Computed values

When Li3Hg5Bi (P-62m) is calculated with PBEsol, the G-modulus is 8 GPa and the Young's modulus of elasticity is 22 GPa.